First-principles data

With r2SCAN+SOC, we obtain for Ti4CuAg in P4/mmm an atomic volume of 16.1 Å3/atom.
Calculations on Cu2GeSTe2 in Imm2 (+1.5% uniaxial strain along [001]) with PET-OMat-S (machine-learned potential) yield an atomic volume of 24.5 Å3/atom.
With optB88-vdW, we obtain for LaPdCuZn in R3m ((11-20)-plane biaxial strain: -1.2%) an atomic volume of 20.4 Å3/atom.
Calculations on Ag2Au in I4/mmm with DFT (PBEsol) yield an atomic volume of 16.7 Å3/atom.
Calculations on Sc2Ru2Al in Immm ((001)-plane biaxial strain: -0.8%) with DFT (r2SCAN) yield an atomic volume of 17.4 Å3/atom.
Calculations on ordered Cd0.5Hg0.5MnTe2 in P3m1 with hybrid DFT (HSE06) (remark: not the ground state) yield an atomic volume of 34.1 Å3/atom.
With DFT (PBEsol), we obtain for Nb2CdC in P6_3/mmc an atomic volume of 15.4 Å3/atom.
Calculations on MnGe2SeTe2 in P3m1 with SCAN+rVV10 (remark: not the ground state) yield an atomic volume of 24.1 Å3/atom.
Calculations on PdNiGe in P4/nmm ([110] axis strained uniaxially by +1%) with DFT (LDA) yield an atomic volume of 13.1 Å3/atom.
With vdW-DF3-opt2, we obtain for CuAu5 in Cmmm an atomic volume of 16.6 Å3/atom.
With r2SCAN-L, we obtain for ordered Si0.5Ge0.25Sn0.25 in R3m ((0001)-plane biaxial strain: +2.4%) an atomic volume of 25.1 Å3/atom.
Calculations on MgSF in C2/m with DFT (PBEsol) yield an atomic volume of 16.8 Å3/atom.
With optB86b-vdW, we obtain for Y2CuZn in P4/mmm an atomic volume of 21.3 Å3/atom.
Calculations on MgGa2Se2Te2 in C2 with r2SCAN+D3(BJ) yield an atomic volume of 28.4 Å3/atom.
With DFT (r2SCAN), we obtain for SrLaPSe in R3m ((0001)-plane biaxial strain: +1.6%) an atomic volume of 30.2 Å3/atom.
With PET-MAD-S 1.6 (machine-learned potential), we obtain for Pt4Se3S in I-42m an atomic volume of 21.0 Å3/atom.